r2SCAN run on CoNiP4 [P21212], spin-orbit: if heavy finished: line resistivity at 8 nm linewidth and 300 K (square cross-section, r2SCAN with any spin-orbit coupling correction) = 67.4 micro-ohm cm
r2SCAN run on Mo2RuAl4B2 [Pmmn], spin-orbit: if heavy finished: line resistivity at 8 nm linewidth and 300 K (square cross-section, r2SCAN with any spin-orbit coupling correction) = 34.7 micro-ohm cm